{"formula": "orthorhombic In2 Mg2 Rh1", "sg": "Ibam", "xc": "DFT (r2SCAN)", "Drude plasma frequency [eV]": 4.91, "RMS Fermi velocity [×10⁵ m/s]": 6.34, "resistivity–mean free path product (ρλ) [×10⁻¹⁶ Ω m²]": 14.0, "ħω_p,min [eV]": 3.77, "highest plasma frequency ω_p in any direction [eV]": 6.20, "ρ_0λ along the best axis [×10⁻¹⁶ Ω m²]": 9.58}
{"formula": "tetragonal Al1 Ge3 Pd4 Sr2", "sg": "P-4m2", "xc": "DFT (r2SCAN)", "Drude plasma frequency [eV]": 4.68, "RMS Fermi velocity [×10⁵ m/s]": 5.61, "resistivity–mean free path product (ρλ) [×10⁻¹⁶ Ω m²]": 13.1, "ħω_p,min [eV]": 3.48, "highest plasma frequency ω_p in any direction [eV]": 5.17, "ρ_0λ along the best axis [×10⁻¹⁶ Ω m²]": 10.4}